Calculated properties

non-crystalline Ga2O3, nearest metal to an H on metal at an O vacancy holding one H (charge +1)
functional: HSE06 ΔSCF on r²SCAN geometries
remark: not checked against measurements; a learned potential made the glass; some sites include a lasting rearrangement of the glass
scatter (1σ) of the core-level Ga 2p binding-energy shift (over 24 sites where that is Ga): 0.23 eV